First-principles data

We ran r2SCAN ΔSCF on r2SCAN+rVV10 geometries on a Pt atom (in C8H12Pt; bonded to 3 C, and to N of the surface) of reacted Pt(MeCp)Me3 (split into C9H15Pt (on N and Si) and H (on N)) on bare (0001) face of beta-Si3N4 (coverage = 0.67/nm2) (remark: not checked against measurements; the surface is metastable, as it has a lower form; other products may be lower; less sure for a transition metal in a compound) and found that its core-level Pt 4f7/2 binding-energy shift (relative to Pt bonded to 8 C in gaseous Pt(MeCp)Me3) is -0.07 eV, its initial-state part of the Pt 4f7/2 shift (relative to Pt bonded to 8 C in gaseous Pt(MeCp)Me3) is 1.27 eV and its final-state (screening) part of the Pt 4f7/2 shift (relative to Pt bonded to 8 C in gaseous Pt(MeCp)Me3) is -1.34 eV. When a Pt atom (bonded to 4 C, and to N of the surface) of intact adsorbed Pt(MeCp)Me3 on GaN(10-10) (clean surface) (coverage = 1.01/nm2) is calculated with PBEsol ΔSCF on r2SCAN+rVV10 geometries (remark: not checked against measurements; partly dissociated, with a bond stretched by over 18%; at best metastable, as a reacted form is lower; less sure for a transition metal in a compound), the core-level Pt 4f7/2 binding-energy shift (relative to Pt bonded to 8 C in gaseous Pt(MeCp)Me3) is -0.41 eV.